First-principles data

formula, space group, system, functional, HSE06 chain binding energy without vdW correction [meV/Å]
AuPS4, #2, "scheme: MBD-FI, parts: chains", the tool for HSE06 with many-body dispersion, -26